Simulation summary

r2SCAN+rVV10 gives elpasolite AgCs2SbCl6 (111) (top layer a half layer of Ag, then CsCl3, from the bulk band edges) an ionization energy of 4.99 eV.

r2SCAN+rVV10 predicts that AlBa3As3 (201) in Cmce (top layer Ba, then As, Ba, As, Al, Ba, As and Ba, from the bulk band edges) has an ionization energy of 2.97 eV.

DFT-r2SCAN predicts that triclinic MoZnO4 (001) (top layer 3 O, then Zn, from the bulk band edges) has an ionization energy of 8.00 eV.

DFT-HSE06 predicts that Ca2SrO3 (10-12) in P-3m1 (top layer Ca2SrO3, then Ca2SrO3, from the bulk band edges) has an ionization energy of 4.77 eV.